1. bare Pd(111), C atom (in C6H14NSi; bonded to 3 H and C; one of 4 alike) of reacted SiH3(NiPr2) (split into C6H14NSi (on Pd) and 3 × H (on Pd)), coverage 0.95 per nm²: r²SCAN ΔSCF on r²SCAN+rVV10 geometries (remark: its lab check passed, but had no case like this; other products may be lower; the hole is probably overscreened in this small cell) BE(C 1s) relative to the Fermi edge with single-line experimental calibration 284.52 eV
2. IrH(PF3)4 adsorbed on Ir(111) precovered with 5.6 NH per nm², 1.61 nm² cell: rev-vdW-DF2 (remark: the layer has a lower arrangement that the search missed; the search may have missed a lower arrangement of the layer) d_max(Ir-P) within the adsorbate 2.26 angstrom, d_max(F-P) within the adsorbate 1.58 angstrom, length of the Ir–H bond in the adsorbed state 1.65 angstrom
3. the gas-phase protolysis ZrCl4 + CH3C(O)OH → Zr(CH3C(O)O)Cl3 + HCl: CCSD(T)//ωB97X-D3(BJ) (remark: the same calculation in ωB97M-V missed its lab check on transition metals' reaction enthalpies) reaction enthalpy ΔHr (298 K) -20.4 kJ mol⁻¹
4. crystalline Si3Ge (P-4m2) with 7.5×10²⁰ cm⁻³ of S impurities at 2.08% Si-site occupancy, long-range-ordered alloy, q = 0 dopant with periodic images, nearest neighbors 2 Si and 2 Ge, r2SCAN lattice of the undoped host, site point group mm2, no SOC: HSE06 on r²SCAN geometries (remark: not checked against measurements; another form is close in energy, and other methods may prefer it; its carriers are neither clearly free nor bound) Ec(0.33 of Γ→Z) − E_CBM in the undoped host 0.179 eV
5. initially clean asymmetric-dimer Ge(100)-p(2×2) with O added to a coverage of 18.8 × 10¹⁴ atoms/cm², recoil ejection of GeO from the surface, GeO kicked as a unit along the outward surface normal, shared ligands included, bound by 3 Ge-O and 1 O-Ge bonds, Ge 1.11 Å below the topmost atom, 1.28 nm² supercell, T = 0 K: DFT-r2SCAN (remark: this method missed its lab check on differences between elements' cohesive energies) unrelaxed removal energy of neutral GeO (all atoms fixed) 11.24 eV
6. breaking of the Ge-O bond of Ge(OH)3-OH by the OH⁻ anion in aqueous medium, 3 additional explicit water molecules, 1 M etchant, associative mechanism: ωB97M-V/C-PCM//B3LYP-D4 (remark: this method missed its lab check; the change with temperature is unreliable) common logarithm of the transition-state theory (TST) rate per bond per second in 1 molar etchant at 80 °C 7.3
7. Mo diffusion along the Σ3 (111)[1-10] symmetric tilt grain boundary in fcc Rh: RPBE (remark: the same calculation in r2SCAN missed its lab check) activation energy Q for diffusion parallel to [1-10], incl. any defect formation 3.24 eV, activation energy Q for diffusion parallel to [11-2], incl. any defect formation 3.24 eV, minimum activation energy over directions, referenced to bulk diffusion -0.44 eV, activation energy in the easiest direction minus the bulk value, plus the segregation energy -0.50 eV
8. GaN(0001), with three Cl for every four top Ga atoms, ligand transfer Cl* + Hhfac → hfac* + HCl, which hands hfac to a top Ga atom (originally bonded to 3 N and 2 Cl), 1.05 nm² cell: rev-vdW-DF2//r²SCAN+rVV10 (remark: not checked against measurements; other bonds change too; the polar slab has an unscreened field) ΔE (separated reactants → separated products) 0.75 eV, ΔE_rxn (separated reactants → adsorbed products, before desorption) 0.90 eV
9. otherwise clean Si(001)-2×1, with its top layer of Ge, reaction Ga(C2H5)2* → GaC2H5* + H* + C2H4(g) (β-hydride elimination; the group's β H atom goes to a surface Ge atom that is three or more bonds from its site) at the two atoms of one dimer (Ge-Ga(C2H5)2 and Ge-H), 2.36 nm² cell: r²SCAN+rVV10 (remark: its k-points omit Γ, so the gap may be too wide; the surface rearranged as it relaxed) vacuum-referenced highest occupied level of the unreacted slab -5.07 eV, energy of the slab's lowest unoccupied state relative to the vacuum level before reaction -4.19 eV, post-reaction HOMO level of the slab relative to E_vac (any gaseous by-product removed) -5.11 eV
10. wurtzite ZnO, Na_{Zn}-S_{O} associate, ground-state configuration in each charge state: DFT-HSE06 (remark: the pair may not be bound; not checked against measurements) relaxation volume in charge state -1 with the Fermi level at the valence band maximum 15.6 Å^3, charge-state -1 relaxation volume, Fermi level pinned to the conduction band edge 13.1 Å^3, strain derivative of the defect formation energy, dE_f/dε, for biaxial tension in the (001) plane, q = -1, EF at the VBM -179 meV/%, strain sensitivity of the charged-state formation energy at the VBM, q = -1, uniaxial tensile stress along [100], signed per unit tensile strain -50 meV/%
11. cyclo-[CH2CH2CH2CHCH] on Al-terminated NiAl(100): RPBE//rev-vdW-DF2 (remark: the same calculation in rev-vdW-DF2 missed its lab check) E_ads (negative if bound) -0.85 eV, ΔE_form (ref. CH4(g) and H2(g)) 4.52 eV
12. CoSi (P213), free-standing 0.76 nm thick (111) film, 12 atomic layers, unlike faces with the top one Co-terminated and cut 0.71 Å above the next Si layer, with 3 H atoms/nm² adsorbed in an ordered layer on the top face, 300 K, current along [1-21]: PBEsol on rescaled r²SCAN geometries (remark: not checked against measurements; functionals differ widely on its moments) Sharvin conductance per unit width with EF shifted by -0.2 eV 2.97 G₀/nm, Sharvin conductance per unit width with EF shifted by -0.1 eV 3.15 G₀/nm, Sharvin conductance per unit width with EF shifted by +0.1 eV 2.21 G₀/nm, Sharvin conductance per unit width with EF shifted by +0.2 eV 1.98 G₀/nm